First-principles data

crystal  system  theory  remark  energy difference ΔE from the initial state, evaluated at s = 2.74 Å [meV per 4-atom cell]  energy difference ΔE from the initial state, evaluated at s = 3.1 Å [meV per 4-atom cell]  energy difference ΔE from the initial state, evaluated at s = 3.49 Å [meV per 4-atom cell]  energy difference ΔE from the initial state, evaluated at s = 3.84 Å [meV per 4-atom cell]  energy difference ΔE from the initial state, evaluated at s = 4.32 Å [meV per 4-atom cell]  energy difference ΔE from the initial state, evaluated at s = 4.72 Å [meV per 4-atom cell]
an SnS-type monolayer of Ge2STe (Ge and S above, Ge and Te below)  uniform polarization reversal at fixed lattice, s is the path length over all atoms  r²SCAN+rVV10  not checked against measurements; the gap closes away from the polar form, so it's sensitive to the k-mesh  240.5  175.4  7.4  144.2  397.8  184.6